Simulation summary

ordered Mg0.5Hg0.25Zn0.25Se (No. 121) by LDA -> computed smallest direct gap 1.095 eV
ZnB2O4 (No. 66) by B3LYP -> computed smallest direct gap 5.422 eV